{"compound": "Ca4Zn3HgAs4", "space_group": "P1", "method": "PET-MAD-S 1.6+D3(BJ) (machine-learned potential)", "heat of formation [eV atom⁻¹]": -0.9}
{"compound": "NaAgTl2S2Se2", "space_group": "C2", "method": "PBEsol", "Debye temperature ΘD from the average sound velocity [K]": 145.3}
{"compound": "ilmenite cadmium metastannate", "system": "-0.75% strain applied along the [11-20] axis", "method": "r2SCAN", "strain energy Es [meV/atom]": 0.404, "uniaxial tensile stress (negative in compression) [GPa]": -1.317}
{"compound": "Cu4SiP", "space_group": "R-3m", "method": "r²SCAN+SOC", "heat of formation [eV atom⁻¹]": 0.0}
{"compound": "CaMnS2O8", "space_group": "C2/m", "method": "optB88-vdW", "heat of formation [eV atom⁻¹]": -2.0}
{"compound": "Cr4C5", "space_group": "I4/m", "method": "r2SCAN", "remark": "without LO-TO splitting", "maximum zone-center phonon frequency (no LO-TO splitting) [cm^-1]": 690}
{"compound": "Mg2ZnSSe2", "space_group": "P3m1", "system": "lattice fixed to that of Cd2ZnSSe2", "method": "PET-MAD-S 1.6 (machine-learned potential)", "remark": "without LO-TO splitting", "maximum zone-center phonon frequency (no LO-TO splitting) [cm^-1]": 354}
{"compound": "Nb3CoAl3Ge2", "space_group": "P-62m", "method": "r2SCAN", "ρph(300 K) in the ab plane [μΩ·cm]": 97.67, "ρph(300 K) along c [μΩ·cm]": 53.84, "electron-phonon coupling constant λ": 0.319, "electronic mean free path at T = 300 K [nm]": 5.159}
{"compound": "PtAg3", "space_group": "P4/mmm", "method": "PET-OMat-S (machine-learned potential)", "volume [Å³/atom]": 17}
{"compound": "In2GaAlAs4", "space_group": "Cm", "method": "GW (G0W0 from HSE06)", "theoretical bandgap [eV]": 1.1}
{"compound": "rock-salt tin selenide", "space_group": "Fm-3m", "system": "+2.4% strain applied along the [110] axis", "method": "PET-OMAD-S (machine-learned potential)", "strain energy Es [meV/atom]": 1.728, "uniaxial tensile stress (negative in compression) [GPa]": 0.890}
{"compound": "CdSi", "space_group": "Cmcm", "method": "PBEsol", "DOS near EF (about ±0.4 eV) [states/eV per atom]": 0.350}
{"compound": "Mg3ZnO4", "space_group": "P-6m2", "method": "BEEF-vdW", "heat of formation [eV atom⁻¹]": -2.4}
{"compound": "SrBa3S4", "space_group": "P4/mmm", "method": "PBEsol", "Debye temperature ΘD from the average sound velocity [K]": 268.5}
{"compound": "Na3Ag3Sb2", "space_group": "R-3m", "system": "+1% strain applied along the [0001] axis", "method": "LDA", "strain energy Es [meV/atom]": 0.297, "uniaxial tensile stress (negative in compression) [GPa]": 0.455}
{"compound": "Tl2PbI4", "space_group": "C2/m", "method": "HSE06", "volume [Å³/atom]": 45}